Simulation summary

r2SCAN+rVV10 on rescaled rev-vdW-DF2 geometries run on TiN(100) with C in subsurface interstitial sites, 1.4 C atoms/nm², most stable site up to 2.15 Å deep (remark: the same calculation in rev-vdW-DF2 missed its lab check on pure metals; a host atom moved far off its site; reference state: run without spin, though it may be magnetic) finished: energy relative to C on the surface = -0.69 eV